Computed values

With DFT-r2SCAN, we obtain for Pt5B2 (C2/c) a unscreened plasma energy of free electrons of 5.12 eV, a plasmonic quality −ε1/ε2 at 633 nm of 0.15, a sunlight absorbed by an opaque piece of 41 %, a daylight through a 10 nm film of 30 % and a mean interband ε2 from 800 to 2500 nm of 32.

With r2SCAN+rVV10, we obtain for Se4Tm2Yb (Pnma) a mean Bader charge (Tm) of 1.89 e, a mean Bader charge (Yb) of 1.55 e and a mean Bader charge (Se) of -1.33 e.

Calculations on AuCu4Nd (F-43m) with DFT-r2SCAN yield a bulk modulus of 123 GPa.

With r2SCAN+rVV10, we obtain for C11H13NO (P21) an elastic constant (C44) of 7.8 GPa, an elastic constant (C55) of 8.6 GPa, an elastic constant (C66) of 6.7 GPa, an elastic constant (C15) of 0.9 GPa, an elastic constant (C25) of -1.8 GPa and an elastic constant (C35) of 2.5 GPa.

Calculations on Ga2CrPuO8 (Cmmm) with DFT-HSE06 yield a calculated band gap of 1.67 eV.

Calculations on Tb2Fe12P7 (Pm) with DFT-r2SCAN yield an elastic constant (C11) of 226 GPa, an elastic constant (C12) of 95.2 GPa, an elastic constant (C13) of 66.2 GPa, an elastic constant (C22) of 199 GPa, an elastic constant (C23) of 70.7 GPa and an elastic constant (C33) of 228 GPa.

With r2SCAN+rVV10 shifted to the HSE06 gap, we obtain for GaInS2 (C2/c) a refractive index at long wavelengths of 2.97, an electronic permittivity of 8.84, a refractive index at 589 nm of 2.89, a birefringence at long wavelengths of 0.777, a birefringence at 589 nm of 0.033 and an onset of direct absorption at 1 per μm of 1.53 eV.

With DFT-HSE06, we obtain for C28H34N4O4 (P-1) a calculated least direct gap of 3.39 eV and a calculated band gap with spin-orbit coupling of 3.34 eV.

Calculations on Ca2GaGe4Ni3 (P-4m2) with DFT-r2SCAN yield a resistivity times mean free path along worst axis of 19.5 ×10⁻¹⁶ Ω m².

Calculations on Y8P3NSe4 (R-3m) with DFT-r2SCAN yield an energy of formation of -1.98 eV/atom.

With r2SCAN+rVV10 shifted to the HSE06 gap, we obtain for C24H22Cl2N4O6 (P-1) a refractive index at long wavelengths of 1.84, an electronic permittivity of 3.38, a refractive index at 589 nm of 1.92, a birefringence at long wavelengths of 0.371, a birefringence at 589 nm of 0.479 and an onset of direct absorption at 1 per μm of 3.12 eV.

With r2SCAN+rVV10, we obtain for Sc6Te8Y (Fm-3m) an absorption of a small sphere in water (400 to 700 nm) of 13 μm²/μm³ and an absorption of a small sphere in water (700 to 1350 nm) of 19 μm²/μm³.

Calculations on La2NiZn7 (P-4m2) with DFT-r2SCAN yield a width of hyperbolic range of 0.00 eV and a mean interband ε2 from 800 to 2500 nm of 43.

With DFT-HSE06, we obtain for Ba4GeSn (C2/c) a calculated band gap of 0.00 eV.

Calculations on PuSc2Se6Tl3 (C2/m) with r2SCAN+rVV10 yield a net moment of 0.00 μB/atom.

Calculations on F8K2Pt (C2/m) with DFT-r2SCAN yield a volume of 17.9 Å³/atom.

Calculations on Al3C6Zr4 (P6_3/mmc) with DFT-r2SCAN yield a daylight through a 10 nm film of 36 %, a width of hyperbolic range of 0.53 eV and a mean interband ε2 from 800 to 2500 nm of 9.7.

With DFT-HSE06, we obtain for O13Pb4RhSb3 (R3m) a calculated band gap of 1.38 eV.

With r2SCAN+rVV10 shifted to the HSE06 gap, we obtain for Ba2Cu2Se5U (C2/m) a refractive index at 589 nm (nearly perpendicular to the bc plane) of 2.84, a refractive index at 589 nm (along b) of 3.11 and a refractive index at 589 nm (at 4° from c) of 3.23.

Calculations on Bi2Ga4In5 (C2/m) with DFT-r2SCAN yield a states at the Fermi level of 0.34 per eV per atom.

With DFT-r2SCAN, we obtain for AlMg2N4Ta (Pmn2_1) an electron mass (along c) of 0.86 m_e, an electron mass (along a) of 1.1 m_e and an electron mass (along b) of 1.3 m_e.

With DFT-r2SCAN, we obtain for O4ScSe (Pc) a mean Bader charge (Sc) of 2.13 e, a mean Bader charge (Se) of 2.58 e and a mean Bader charge (O) of -1.18 e.

Calculations on TlCoZrSe3 (P21/m) with r2SCAN+rVV10 yield a volume of 24.4 Å³/atom.

With DFT-r2SCAN, we obtain for V4NiAuC2 (P-6m2) an electrons per atom (filled shells, V 3d) of 3.9, a band centre from the Fermi level (filled shells, V 3d) of -2.61 eV, an electrons per atom (filled shells, Ni 3d) of 8.8, a band centre from the Fermi level (filled shells, Ni 3d) of -2.02 eV, an electrons per atom (filled shells, Au 5d) of 9.6 and a band centre from the Fermi level (filled shells, Au 5d) of -5.07 eV.

With r2SCAN+U, we obtain for chromium niobate (CrNbO4) (C2/m) a distance to the next valence band of its spin of 0.27 eV.

Calculations on FO4ThV (C2/m) with DFT-r2SCAN yield an energy of formation of -3.44 eV/atom.

With r2SCAN+U, we obtain for Ac2NiRhO6 (P21/c) a distance to the next valence band of its spin of 0.00 eV.

Calculations on MgCoNiGa (F-43m) with DFT-r2SCAN yield a states at the Fermi level per eV per atom of its element (Co 3d) of 0.40, a states at the Fermi level per eV per atom of its element (Ni 3d) of 0.29, a states at the Fermi level per eV per atom of its element (Ga 4s) of 0.028 and a states at the Fermi level per eV per atom of its element (Ga 4p) of 0.26.

With DFT-r2SCAN, we obtain for Ag6Au5Ga (C2/m) a states at the Fermi level of 0.27 per eV per atom.

Calculations on Cl8K2U (C2/m) with r2SCAN+rVV10 yield an electron density of states mass of 31 m_e, an effective density of conduction states at 300 K of 4.3e+21 per cm³, a distance to the next conduction band of 0.35 eV, a hole mass of 20 m_e, a hole density of states mass of 17 m_e and an effective density of valence states at 300 K of 1.7e+21 per cm³.

Calculations on C24H32FeN2O10 (P-1) with DFT-HSE06 yield a calculated least direct gap of 1.68 eV.

With DFT-r2SCAN, we obtain for Ba2Fe2NP2 (C2/m) an electron density of states mass of 1.6 m_e, an effective density of conduction states at 300 K of 5e+19 per cm³, a distance to the next conduction band of its spin of 0.23 eV, a hole mass of 2.2 m_e, a hole density of states mass of 5.0 m_e and an effective density of valence states at 300 K of 2.8e+20 per cm³.